DFT results

Formula  Space group  System  Functional  Remark  Result
θ-CuAl2  I4/mcm  vanadium (V, which isn't a vacancy) on Cu's site  DFT-PBEsol  not checked against measurements  change in formation energy at a hydrostatic volume change of -1.5% 53 meV; change in formation energy at a hydrostatic volume change of +1.5% -51 meV; change in formation energy at -2% biaxial strain in the (001) plane 152 meV; change in formation energy at +2% biaxial strain in the (001) plane -137 meV; change in formation energy at -1% strain under uniaxial stress along [100] 22 meV; change in formation energy at +1% strain under uniaxial stress along [100] -21 meV
antiparallel bilayer of SnS2 on H-MoTe2 midway between AbA BaC and AbA CbA stacking  -  sites lettered from the bottom, anions in capitals, strained to a common lattice  DFT (LDA)  not checked against measurements  energy relative to AbA BaC stacking 33.49 meV per unit cell; interlayer spacing between the facing atomic planes 3.168 Å; electrostatic potential step (vacuum above minus below) -183.3 mV